DFT results

Compound  Symmetry  System  Functional  Remark  Calculated smallest direct gap [eV]
Sc3Ga2N5  I-4m2  -3.6% biaxial strain in the (001) plane  HSE06 hybrid DFT  -  2.864
half-Heusler ZrPtPb  -  -  DFT-LDA  -  1.550
monoclinic SrAuO₂  No. 12  -  SCAN  -  2.267
monoclinic AgAuSiSSe₂  No. 4  -  SOGGA11-X  doubtful: the cells may differ in a second way, such as a distortion that only some of them made, so their differences needn't come from the stated change  4.735